Within DFT (r2SCAN), PtCo₂CuRuAl₅ [No. 8] is found to have a density of electronic states g(E) within roughly 0.2 eV on either side of the Fermi level of 0.558 states/eV per atom. Within DFT-PBEsol, Mn₂Hg₃Se₂Te₃ [No. 12] is found to have a density of electronic states g(E) within roughly 0.2 eV on either side of the Fermi level of 0.443 states/eV per atom, a near-E_F spin polarization of -11.54 % and a maximum spin magnetic moment on a single atom of 2.862 μB. Within EV93, NbMo3Co3 [P-6m2] (-1.5% uniaxial strain along [11-20]) is found to have a density of electronic states g(E) within roughly 0.2 eV on either side of the Fermi level of 0.988 states/eV per atom. Y₂Zr₂Rh₃ [No. 166] (+1% biaxial strain parallel to (0001)) was studied in r²SCAN+rVV10, where its density of electronic states g(E) within roughly 0.2 eV on either side of the Fermi level equals 0.522 states/eV per atom.